compound; symmetry; system; theory; remark; result; lab value
Ru3Ir; P3m1; -3.6% biaxial strain in the (0001) plane; r2SCAN; -; "average DOS within approximately ±0.4 eV of the Fermi level 0.799 states/eV per atom; strain energy per atom 94.20 meV atom⁻¹; half-trace of the in-plane stress tensor (compression negative) -33.08 GPa"; -
Ru5CoAl6; Cmmm; -; PBEsol; -; average DOS within approximately ±0.4 eV of the Fermi level 0.727 states/eV per atom; -
GeSi9C2; P3m1; lattice parameters set to SnSi9C2 values; r²SCAN+rVV10; -; average DOS within approximately ±0.4 eV of the Fermi level 0.107 states/eV per atom; -
Mg4NiRhPt2Sb4; I222; -; HISS; -; average DOS within approximately ±0.4 eV of the Fermi level 0.356 states/eV per atom; -
TiMo2TaS8; P-6m2; -; GFN1-xTB (tight binding); doubtful: it relaxed to a cell whose proportions differ from the given one's by over 8%; "average DOS within approximately ±0.4 eV of the Fermi level 0.458 states/eV per atom; arithmetic mean of the Voigt and Reuss shear moduli 20.05 GPa; aggregate Young's modulus Y (VRH) 53.68 GPa; elastic stiffness c11 143.8 GPa; elastic stiffness c12 48.75 GPa; elastic stiffness c13 14.17 GPa"; -
In6N3As2Sb; Cm; -; optB88-vdW; -; average DOS within approximately ±0.4 eV of the Fermi level 0.104 states/eV per atom; -
Mn3Pt; P-4m2; +0.8% uniaxial strain along [100]; r2SCAN; -; "average DOS within approximately ±0.4 eV of the Fermi level 0.619 states/eV per atom; maximum local spin moment 3.501 μB"; unstrained Mn3Pt (Cu3Au type, Pm-3m): ordered moment = 3 μB (for Mn, 77 K, atomically ordered)
RbFeCl3; Pm-3m; uniaxially strained by -0.75% along [001]; LDA+U; doubtful: the average over energy may be far from the value at the Fermi level itself, and can even change the other way; average DOS within approximately ±0.4 eV of the Fermi level 0.821 states/eV per atom; -